Within r2SCAN+rVV10, C14H20CoN18S2 [P-1] is found to have a Nv at 300 K of 8e+20 cm^-3, a splitting between the top valence band and the next same-spin band of 0.15 eV and an energy separation between the spin-up and spin-down valence-band maxima of 0.45 eV.
Within r2SCAN+rVV10, GeI₂O₆F₂ [P2₁] is found to have an avg. Bader charge (Ge) of 2.69 e, an avg. Bader charge (I) of 2.80 e, an avg. Bader charge (O) of -1.13 e and an avg. Bader charge (F) of -0.75 e.